Computed values

## Co1 Li4 Y5 in #123
PET-OMat-S (machine-learned potential) results
lowest ω<sub>opt</sub>(Γ) (< 0 if imaginary): 41.90 cm⁻¹

## Pd1 Sb2 U1 in #129
DFT-HSE06 results
remark: not the ground state
electronic density of states near the Fermi level (within about 0.2 eV): 0.340 states/eV per atom
spin polarization P close to the Fermi level: -14.09 %
maximum spin magnetic moment on a single atom: 2.085 μ_B

## Ag1 P1 Pd5 in #123
DFT (LDA) results
average volume per atom: 14.6 Å3/atom

## Co3CuIn2 in P3m1, at 4.5 GPa
GAM results
net spin moment: 0.86 μB per atom

## Se1 V1 in #194, (10-10) biaxial strain, ε = -2.4%
PBEsol+DMFT results
remark: not the ground state
largest lasting magnetic moment of any d shell in the paramagnetic regime: 2.917 μ_B
maximum short-time (τ = 0) d-shell moment: 3.077 μ_B

## Fe5CoPt4 in Cmmm, on the lattice of Fe5CoNi4
DFT-PBEsol results
remark: doubtful
electronic density of states near the Fermi level (within about 0.2 eV): 1.090 states/eV per atom
spin polarization P close to the Fermi level: 21.79 %

## L11 PtCu, (10-10) biaxial strain, ε = -0.8%
r²SCAN+rVV10 results
electronic density of states near the Fermi level (within about 0.2 eV): 0.396 states/eV per atom
mean Fermi speed: 7.862 10⁵ m/s

## Co1 Nb4 Ni1 W2 in #166
DFT-PBEsol results
lowest ω<sub>opt</sub>(Γ) (< 0 if imaginary): 101.9 cm⁻¹

## C<sub>12</sub>H<sub>4</sub>F<sub>4</sub>Cl<sub>2</sub>O<sub>2</sub> in #2, at 3 GPa
r²SCAN+D3(BJ) results
lowest ω<sub>opt</sub>(Γ) (< 0 if imaginary): 53.34 cm⁻¹

## Pd1 Si3 Zr3 in #12
N12 results
electronic density of states near the Fermi level (within about 0.4 eV): 0.465 states/eV per atom

## N4 Na1 U1 in #166
MS-PBEl results
ΔH<sub>f</sub>: 0.65 eV atom⁻¹

## Mg8 Rh1 U2 in #123
PET-OMat-S (machine-learned potential) results
bulk modulus: 43 GPa

## Nb1 S5 Se1 Sn2 in #156
MACE-MPA-0 (machine-learned potential) results
remark: doubtful: it includes the strain energy of another functional's geometry
ΔH<sub>f</sub>: -0.53 eV atom⁻¹

## C6 Ge2 Si5 Sn3 in #156, (0001) biaxial strain, ε = +1.6%
DFT-PBEsol results
electronic density of states near the Fermi level (within about 0.4 eV): 0.128 states/eV per atom

## Ga1 In1 Mg1 O4 in #160
HISS results
calculated minimum direct band gap: 5.077 eV

## Se4 V3 in #2
DFT-r2SCAN results
remark: doubtful: it relaxed to a cell whose proportions differ from the given one's by over 8%
net spin moment: 0.57 μB per atom

## C<sub>2</sub>H<sub>8</sub>IN in #12
optB88-vdW results
lowest ω<sub>opt</sub>(Γ) (< 0 if imaginary): 37.33 cm⁻¹

## Bi1 Ge1 Na1 Te3 in #156, +2% [0001] uniaxial strain
DFT-HSE06 results
cell parameter a: 4.338 Å
c: 11.48 Å
mass density: 6.097 g cm⁻³
average nearest-neighbor distance: 3.072 Å
d<sub>min</sub>(Ge–first shell): 2.898 Å
longest Ge bond length in the first coordination shell: 3.209 Å

## wolframite-type MgWO4 in P2/c, +0.5% biaxial strain in the (001) plane
DFT-HSE06 results
longest W bond length in the first coordination shell: 2.131 Å
strain perpendicular to the (001) plane: -0.314 %

## Ca8 Co1 in #225
PET-OMAD-S (machine-learned potential) results
average volume per atom: 36.5 Å3/atom

## C<sub>10</sub>H<sub>15</sub>N<sub>3</sub>O<sub>8</sub> in #1
rVV10 results
ΔH<sub>f</sub>: -0.60 eV atom⁻¹

## Au5Cu3 in P4/mmm
DFT-HSE06 results
calculated band gap E<sub>g</sub>: 0.00 eV

## O4 W1 Zn1 in #13, (010) in-plane biaxial strain of +2%, no out-of-plane cell relaxation
DFT-HSE06 results
average nearest-neighbor distance: 1.882 Å
d<sub>min</sub>(O–first shell): 1.791 Å
longest O bond length in the first coordination shell: 2.144 Å

## Al4 B1 Ga3 N8 in #156
DFT-r2SCAN results
cell parameter a: 3.080 Å
c: 19.99 Å
mass density: 4.449 g cm⁻³
average nearest-neighbor distance: 1.841 Å

## Mn3Ge in P63/mmc
DFT-r2SCAN results
remark: doubtful
average volume per atom: 13.8 Å3/atom

## Fe1 Pd1 Pt6 in #123
SCAN results
electronic density of states near the Fermi level (within about 0.2 eV): 0.863 states/eV per atom
spin polarization P close to the Fermi level: -4.96 %
maximum spin magnetic moment on a single atom: 3.475 μ_B

## Ga1 O4 V1 in #141
DFT-PBEsol results
remark: without LO-TO splitting
top zone-centre optical mode: 971 cm⁻¹

## P2 Ru2 Ta1 in #164, at the lattice parameters of TaNi<sub>2</sub>P<sub>2</sub>
DFT-PBEsol results
electronic density of states near the Fermi level (within about 0.2 eV): 0.628 states/eV per atom

## Cu1 Pt4 Rh1 Ti6 in #69
DFT-PBEsol results
remark: doubtful: it relaxed to a cell whose proportions differ from the given one's by over 8%
average volume per atom: 14.7 Å3/atom

## Cu1 Se1 in #160
DFT-HSE06 results
electronic density of states near the Fermi level (within about 0.2 eV): 0.595 states/eV per atom

## Br2 O6 Sb4 Sr1 in #139, (001) biaxial strain, ε = -0.75%
r²SCAN+D3(BJ)-ATM results
calculated minimum direct band gap: 1.001 eV

## 1T-ZrTe2 in P-3m1
HSEsol results
electronic density of states near the Fermi level (within about 0.2 eV): 0.150 states/eV per atom